According to rev-vdW-DF2, W₇RhS₁₆ in Amm2 has a magnetic moment per atom of 0.00 μB/atom.

According to r²SCAN, CdHgMg₂Se₄ in I4̄2m has a D_calc of 5.08 g/cm³, an energy relative to competing phases of 12 meV atom⁻¹ and a cohesion energy of 2.86 eV per atom.

According to r²SCAN, MgGeTeO₆ in P4₂nm has a volume per atom of 10.3 Å³/atom.

At the r²SCAN level, the Si₁₉Te₈ (101̄4) surface in R3c (remark: perhaps lowered by a distortion) shows an E_surf of 0.71 J/m2.

At the r²SCAN level, TiZr₁₅Lu₁₆O₅₆ in Cm shows a formation energy per atom of -3.67 eV per atom.

According to DD-RSH-CAM, Al₁₀MgO₁₆ in Cm has a calculated E_gap of 8.19 eV.

According to r²SCAN, SnGe₂O₆ in P4₂/mnm has a volume per atom of 10.2 Å³/atom.

At the r²SCAN level, GaMn₃V₂ in Cmmm shows a lowest E_f (antisite pair) of -0.12 eV.